DFT results

C$_{5}$H$_{4}$I$_{2}$OS$_{2}$ [C2/c, No. 15] by rVV10 → harmonic mean of the directional hole effective masses 0.773 m_0, G$_{H}$ 7.79 GPa, aggregate Young's modulus Y (VRH) 19.95 GPa, Poisson's ratio ν$_{H}$ in the Hill approximation 0.280